{"compound": "RbSrYF6", "space_group": "P-6", "method": "hybrid DFT (HSE06)", "net spin moment [μB per atom]": 0.00}
{"compound": "Ba2MnO5C", "space_group": "Pmc21", "method": "DFT (r2SCAN)", "net spin moment [μB per atom]": 0.00}
{"compound": "KInS2O8", "space_group": "R-3", "method": "DFT (r2SCAN)", "net spin moment [μB per atom]": 0.00}
{"compound": "potassium copper fluoride K2CuF4", "space_group": "Cmce", "method": "r²SCAN+rVV10", "remark": "the magnetic order is undecided", "net spin moment [μB per atom]": 0.14}
{"compound": "potassium fluoride KF", "space_group": "Fm-3m", "method": "r²SCAN0", "net spin moment [μB per atom]": 0.00}
{"compound": "LiAlC", "space_group": "P63mc", "method": "r²SCAN+rVV10", "net spin moment [μB per atom]": 0.00}
{"compound": "CsKSe", "space_group": "P-62m", "method": "r²SCAN+rVV10", "net spin moment [μB per atom]": 0.00}
{"compound": "Hf-Cu-Zn compound Hf2CuZn", "space_group": "Fm-3m", "method": "DFT (r2SCAN)", "net spin moment [μB per atom]": 0.24}
{"compound": "niobium nitride NbN", "space_group": "R-3m", "method": "DFT-PBE", "net spin moment [μB per atom]": 0.00}
{"compound": "Hf2Pd3", "space_group": "I4/mmm", "method": "DFT (r2SCAN)", "net spin moment [μB per atom]": 0.00}
{"compound": "Sr2SnS4", "space_group": "Ama2", "method": "DFT-PBE", "net spin moment [μB per atom]": 0.00}
{"compound": "Mn2SiO4", "space_group": "Pnma", "method": "r²SCAN+U+rVV10", "net spin moment [μB per atom]": 0.00}
{"compound": "NiBO3", "space_group": "R-3", "method": "r²SCAN+rVV10", "net spin moment [μB per atom]": 0.20}
{"compound": "lithium europium aluminum fluoride LiEuAlF6", "space_group": "P21/c", "method": "DFT (r2SCAN)", "remark": "the magnetic order is undecided", "net spin moment [μB per atom]": 0.78}
{"compound": "Sr-La-Rh compound SrLaRh", "space_group": "P-3m1", "method": "DFT-PBE", "net spin moment [μB per atom]": 0.00}
{"compound": "NiLiOF", "space_group": "P4/nmm", "method": "r²SCAN+U", "net spin moment [μB per atom]": 0.00}
{"compound": "lanthanum titanium sulfide La2TiS5", "space_group": "Pba2", "method": "DFT (r2SCAN)", "net spin moment [μB per atom]": 0.00}
{"compound": "Sm3CBi", "space_group": "Pm-3m", "method": "DFT (r2SCAN)", "remark": "4f moments left out", "net spin moment [μB per atom]": 0.00}
{"compound": "cesium technetium telluride CsTc3Te3", "space_group": "Immm", "method": "r²SCAN+rVV10", "remark": "the magnetic order is undecided", "net spin moment [μB per atom]": 0.00}
{"compound": "manganese oxide Mn7O12", "space_group": "P-1", "method": "r²SCAN+U", "net spin moment [μB per atom]": 1.32}
{"compound": "Sc-Mn-Pd compound ScMnPd2", "space_group": "P42/mmc", "method": "DFT (r2SCAN)", "net spin moment [μB per atom]": 0.00}
{"compound": "TeClF5", "space_group": "P-1", "method": "r²SCAN+D4", "net spin moment [μB per atom]": 0.00}
{"compound": "ErCl3", "space_group": "C2/m", "method": "vdW-DF3-opt2", "remark": "4f moments left out", "net spin moment [μB per atom]": 0.00}
{"compound": "barium cadmium antimonide Ba3Cd2Sb4", "space_group": "C2/m", "method": "r²SCAN+rVV10", "net spin moment [μB per atom]": 0.00}
{"compound": "beryllium nickel nitride Be5NiN3", "space_group": "P-6m2", "method": "DFT (r2SCAN)", "net spin moment [μB per atom]": 0.02}
{"compound": "cesium sodium indium chloride Cs2NaInCl6", "space_group": "Fm-3m", "method": "r²SCAN+rVV10", "net spin moment [μB per atom]": 0.00}
{"compound": "Li3RhIn2", "space_group": "P-3m1", "method": "DFT (r2SCAN)", "net spin moment [μB per atom]": 0.00}
{"compound": "potassium neodymium nickel oxide KNd2NiO5", "space_group": "Immm", "method": "r²SCAN+U", "remark": "4f moments left out", "net spin moment [μB per atom]": 0.11}
{"compound": "lithium gallium selenide LiGaSe2", "space_group": "Pmc21", "method": "rev-vdW-DF2", "net spin moment [μB per atom]": 0.00}
{"compound": "Ba2P2O7", "space_group": "C2/m", "method": "DFT-PBE", "net spin moment [μB per atom]": 0.00}
{"compound": "AlSc2Te2Br5", "space_group": "C2/m", "method": "r²SCAN+D4", "net spin moment [μB per atom]": 0.00}
{"compound": "Bi2O2Se", "space_group": "P-3m1", "method": "HSE06+D3", "net spin moment [μB per atom]": 0.00}